DFT results

CrKP<sub>2</sub>O<sub>5</sub>S<sub>2</sub> in C2, monoclinic by r2SCAN meta-GGA -> average QTAIM atomic volume of K 21.3 Å³, average QTAIM atomic volume of Cr 8.6 Å³, average QTAIM atomic volume of P 4.3 Å³, average QTAIM atomic volume of O 17.1 Å³, average QTAIM atomic volume of S 33.0 Å³
Ni3MoO4(TeO3)2 in P212121 by r2SCAN+U -> average QTAIM atomic volume of Ni 9.1 Å³, average QTAIM atomic volume of Mo 10.5 Å³, average QTAIM atomic volume of Te 21.1 Å³, average QTAIM atomic volume of O 14.2 Å³
calcium iridium silicide Ca<sub>3</sub>Ir<sub>4</sub>Si<sub>4</sub> in I-43m, cubic by r2SCAN meta-GGA -> average QTAIM atomic volume of Ca 13.6 Å³, average QTAIM atomic volume of Ir 27.1 Å³, average QTAIM atomic volume of Si 13.8 Å³
Mg-Mn-Au-Al compound MgMn<sub>2</sub>Au<sub>4</sub>Al in P4/mmm, tetragonal by r2SCAN meta-GGA -> average QTAIM atomic volume of Mg 5.5 Å³, average QTAIM atomic volume of Mn 11.4 Å³, average QTAIM atomic volume of Au 24.1 Å³, average QTAIM atomic volume of Al 7.6 Å³
C21H14O2Se in P1 by r2SCAN+rVV10 -> average QTAIM atomic volume of C 10.8 Å³, average QTAIM atomic volume of H 6.5 Å³, average QTAIM atomic volume of O 16.0 Å³, average QTAIM atomic volume of Se 28.2 Å³
LiGaS<sub>2</sub>O<sub>8</sub> in C2/m, monoclinic by r2SCAN meta-GGA -> average QTAIM atomic volume of Li 3.4 Å³, average QTAIM atomic volume of Ga 6.8 Å³, average QTAIM atomic volume of S 3.5 Å³, average QTAIM atomic volume of O 14.3 Å³
YPdGe in Imm2 by r2SCAN meta-GGA -> average QTAIM atomic volume of Y 15.2 Å³, average QTAIM atomic volume of Pd 22.3 Å³, average QTAIM atomic volume of Ge 20.9 Å³
Mg2SnSiN4 in I-42m by r2SCAN meta-GGA -> average QTAIM atomic volume of Mg 5.1 Å³, average QTAIM atomic volume of Sn 14.2 Å³, average QTAIM atomic volume of Si 3.4 Å³, average QTAIM atomic volume of N 17.1 Å³
RuRhPt4 in P4/mmm by r2SCAN meta-GGA -> average QTAIM atomic volume of Ru 12.9 Å³, average QTAIM atomic volume of Rh 13.4 Å³, average QTAIM atomic volume of Pt 15.6 Å³
Ni-Cu compound Ni<sub>3</sub>Cu<sub>2</sub> in R-3m, rhombohedral by r2SCAN meta-GGA -> average QTAIM atomic volume of Ni 10.9 Å³, average QTAIM atomic volume of Cu 10.8 Å³
TaO<sub>5</sub>P in P4/n, tetragonal by r2SCAN meta-GGA -> average QTAIM atomic volume of Ta 9.2 Å³, average QTAIM atomic volume of P 2.6 Å³, average QTAIM atomic volume of O 14.3 Å³
C<sub>14</sub>H<sub>10</sub>Cl<sub>2</sub>N<sub>2</sub> in P2<sub>1</sub>/c, monoclinic by r2SCAN+rVV10 -> average QTAIM atomic volume of C 10.2 Å³, average QTAIM atomic volume of H 6.1 Å³, average QTAIM atomic volume of N 14.8 Å³, average QTAIM atomic volume of Cl 29.0 Å³
manganese titanium oxide Mn<sub>5</sub>TiO<sub>12</sub> in C2/m, monoclinic by r2SCAN+U+rVV10 -> average QTAIM atomic volume of Mn 6.8 Å³, average QTAIM atomic volume of Ti 6.8 Å³, average QTAIM atomic volume of O 12.5 Å³
Ca-Ni-Pd-Zn compound Ca<sub>2</sub>NiPdZn in Imm2, orthorhombic by r2SCAN meta-GGA -> average QTAIM atomic volume of Ca 14.5 Å³, average QTAIM atomic volume of Ni 22.2 Å³, average QTAIM atomic volume of Pd 27.8 Å³, average QTAIM atomic volume of Zn 21.3 Å³
Ho-Ni-Al compound Ho<sub>3</sub>Ni<sub>6</sub>Al<sub>2</sub> in Im-3m, cubic by r2SCAN meta-GGA -> average QTAIM atomic volume of Ho 17.7 Å³, average QTAIM atomic volume of Ni 16.2 Å³, average QTAIM atomic volume of Al 10.8 Å³
sodium lithium iridium oxide Na<sub>2</sub>LiIrO<sub>4</sub> in P2/m, monoclinic by r2SCAN meta-GGA -> average QTAIM atomic volume of Na 7.6 Å³, average QTAIM atomic volume of Li 3.0 Å³, average QTAIM atomic volume of Ir 11.9 Å³, average QTAIM atomic volume of O 13.6 Å³